Computed values

Calculations on Al$_4$P$_2$AsSb (R3m) with hybrid DFT (HSE06) yield a computed band gap of 0.9 eV. With hybrid DFT (HSE06), we obtain for LiNi$_2$Sb (Fm$\bar{3}$m) a computed band gap of 0.0 eV.